Simulation summary

We ran r2SCAN on tetragonal P42/nmc HfO2 with Sr substituting 3.12% of the cation sites and charge-compensating vacancies on 1.56% of the O sites (coherent with the (001) plane of the polar phase at -3% biaxial strain, in its own most stable orientation, one SQS supercell (Hf31SrO63)) (remark: not checked against measurements; the tetragonal cell is distorted, and is tetragonal only on average) and found that its calculated VBM–CBM gap (counting any defect levels) is 4.66 eV.
We ran r2SCAN+rVV10 on an unsupported 8-cation-layer (100) slab cleaved from ferroelectric o-Hf0.5Zr0.5O2 (Pca21) (polar axis: c, ordering: alternate Hf/Zr planes, surface substitution: O → 2 F, count on each face: 2 per 26 Å² cell) (remark: not checked against measurements) and found that its d_7,8 (cation layers numbered from the P+ surface) is 2.653 Å.
We ran rev-vdW-DF2 on CH2CH2OH adsorbed on Mo(110) (remark: this method missed its lab check) and found that its reaction energy to form it from the gases CH4, H2O and H2 is 0.90 eV.
When SiCl4 adsorbed on amorphous Si3N4 with 4.3 NH2 and 4.3 NH per nm² (1.16 nm² cell) is calculated with transition-state theory on HSE06-D3(BJ)//r2SCAN+rVV10 (remark: not checked against measurements; includes a surface proton's move; one patch of a glass that a learned potential made; the slab has a lower form), the activation energy for molecular desorption from the Arrhenius equation at 250 °C is 1.20 eV, the base-10 logarithm of the rate constant for desorption of the intact molecule in s⁻¹ at 150 °C is 2.6, the base-10 logarithm of the rate constant for desorption of the intact molecule in s⁻¹ at 250 °C is 5.4, the base-10 logarithm of the rate constant for desorption of the intact molecule in s⁻¹ at 350 °C is 7.2 and the base-10 logarithm of the rate constant for desorption of the intact molecule in s⁻¹ at 450 °C is 8.5.
When the gas-phase reaction SiH3(NSi2H6) → SiH2(NSi2H6) + H (NSi2H6: disilylamido) is calculated with CCSD(T)//PBE0-D3(BJ), the BDE_298 is 382.8 kJ mol⁻¹.
When an In atom (neighbours O at 2.10, 2.12, 2.12, 2.17 and 2.18 Å; nearest metal Ga at 3.26 Å; 2.5 Å from the defect) at interstitial H (charge +1; as a hydroxyl; nearest metals Ga at 2.4 Å, Ga at 2.5 Å, In at 2.5 Å, In at 2.6 Å and Zn at 3.3 Å) in amorphous InGaZnO4 is calculated with r2SCAN (remark: such values missed their lab check, which had only other elements; a learned potential made the glass), the ¹¹⁵In NMR quadrupolar coupling parameter C_Q is 266 MHz and the quadrupolar asymmetry is 0.07.
We ran LAK ΔSCF on r2SCAN geometries on an added O atom (bonded to 4 Ta at 2.02 to 2.05 Å; 3.3 Å into the electrode from the electrode's outer plane) at interstitial O (3.3 Å into the electrode from the electrode's outer plane) in a stack of a-Al2O3 between two TaN(001) contacts (4.8 extra O/nm²) (remark: atoms' shifts narrowly missed their lab check; one small model of the interface; the stack has a lower, rebuilt form; includes a wider rearrangement of the stack) and found that its BE(O 1s) from the Fermi level after calibration against a single measured line is 531.15 eV.
When polar orthorhombic (Pca21) ZrO2 with In on 6.25% of the cation sites and compensating vacancies on 1.56% of the O sites ((001) film at -2% biaxial strain, one quasi-random Zr30In2O63 cell) is calculated with r2SCAN (remark: not checked against measurements), the calculated VBM–CBM gap (counting any defect levels) is 3.90 eV.